Computed values

With DFT (PBEsol), we obtain for the antipolar Pbca phase of HfO₂ with 12.5% of the cations replaced by La, another 6.25% by Ce and 3.12% of the O atoms removed for charge compensation (stress-free, Hf₂₆La₄Ce₂O₆₂ SQS supercell, one configuration) (remark: not checked against measurements) a calculated energy band gap (counting any defect levels) of 1.99 eV.
With rev-vdW-DF2, we obtain for an 8-layer stack of H-MoTe2 in AbA BcB CaC AbA BcB CaC AbA BcB stacking (sites lettered from the bottom, anions in capitals) (remark: not checked against measurements) a calculated energy band gap of 0.58 eV.
Calculations on non-polar orthorhombic (Pbcn) Hf0.5Zr0.5O2 with Te on 3.12% of the cation sites (stress-free, one quasi-random Zr16Hf15TeO64 cell) with DFT (PBEsol) (remark: not checked against measurements) yield a calculated energy band gap (counting any defect levels) of 3.22 eV.
With HSE06 on r2SCAN+rVV10 geometries, we obtain for wurtzite AlN with substitutional Be (8.33% of cations) and substitutional O (8.33% of anions) (stress-free, Al₄₄Be₄N₄₄O₄ SQS supercell, one configuration) (remark: this method missed its lab check) a calculated energy band gap (counting any defect levels) of 5.56 eV.
Calculations on tetragonal (P42/nmc) HfO2 with Ca on 6.25% of the cation sites and compensating vacancies on 3.12% of the O sites (clamped to the polar phase's (111) plane at +2% biaxial strain, in its own lowest orientation, one quasi-random Hf30Ca2O62 cell) with HSE06 on r2SCAN+rVV10 geometries (remark: not checked against measurements; the tetragonal cell is distorted, and is tetragonal only on average) yield a calculated energy band gap (counting any defect levels) of 5.85 eV.
With HSE06 on r2SCAN+rVV10 geometries, we obtain for MgO:Ca (rock salt, 4 Ca_Mg in 16 f.u.) (single quasirandom supercell with P1 symmetry at zero stress) (remark: not checked against measurements) a calculated energy band gap of 6.02 eV.
Calculations on polar orthorhombic (Pca21) Hf0.5Zr0.5O2 with Ce on 6.25% of the cation sites ((001) film at -3% biaxial strain, one quasi-random Hf15Zr15Ce2O64 cell) with HSE06 on r2SCAN+rVV10 geometries (remark: not checked against measurements) yield a calculated energy band gap (counting any defect levels) of 4.18 eV.
With HSE06 on r2SCAN+rVV10 geometries, we obtain for wurtzite AlN with substitutional Be (4.17% of cations) and substitutional O (4.17% of anions) (zero stress, single Al₄₆Be₂N₄₆O₂ SQS, lowest-energy unconstrained switching path found, 48 f.u. reversed) a calculated energy band gap (at the transition state) of 5.08 eV.
With r2SCAN meta-GGA, we obtain for calcium and hafnium co-doped GaN, hexagonal BN-like polymorph with planarity enforced, 16.7% and 16.7% of cation sites respectively (stress-free, Ga₃₂Ca₈Hf₈N₄₈ SQS supercell, one configuration) (remark: the same calculation in HSE06 missed its lab check) a calculated energy band gap (counting any defect levels) of 1.57 eV.
Calculations on a bilayer of PtSSe (S-Pt-Se from the bottom) on H-MoTe2 in AbA BcA stacking (stacking notation starts at the bottom, capitals mark anions, common in-plane lattice imposed on the layers) with rev-vdW-DF2 with spin-orbit coupling (remark: not checked against measurements) yield a calculated energy band gap of 0.44 eV.
With HSE06 hybrid DFT, we obtain for lithium- and niobium-codoped wurtzite GaN, with 12.5% and 12.5% of cation sites occupied, respectively (stress-free, Ga₃₆Li₆Nb₆N₄₈ SQS supercell, one configuration) (remark: this method missed its lab check) a calculated energy band gap (counting any defect levels) of 1.25 eV.
With r2SCAN+rVV10, we obtain for charge-compensated Co-doped tetragonal ZrO₂ (P42/nmc) with Co on 9.38% of cation sites and vacancies on 4.69% of O sites (stress-free, Zr₂₉Co₃O₆₁ SQS supercell, one configuration) (remark: not checked against measurements) a calculated energy band gap (counting any defect levels) of 1.56 eV.